Calculated properties

formula; symmetry; method; result
CsNb6S8; P-3; r2SCAN meta-GGA; "position of the reflectivity dip 610 nm; reflectance at the dip 40 %"
Y8GeBi3Te4; R-3m; r2SCAN+rVV10; maximum ρλ over the transport axes 23.5 ×10⁻¹⁶ Ω m²
GdCuAl2; Cmmm; r2SCAN meta-GGA; "Cu–Al nearest-neighbor distance 2.39 angstrom; Gd–Cu nearest-neighbor distance 3.17 angstrom"
Sc2RuAl; P4/mmm; r2SCAN meta-GGA; bulk modulus K 109 GPa